DFT results

Formula; System; Method; Entropy minus the summed entropies of the isolated reactants, all at 1 bar and 298 K [J/(mol K)]; net charge of the first reactant fragment from Hirshfeld population analysis [e]; net unpaired spin population on the atoms from the first reactant
the product complex of the gas-phase abstraction MoO2Cl2 + SiCl3 → MoO2Cl + SiCl4; doublet; ωB97X-D3(BJ); -154.2; -0.28; 0.97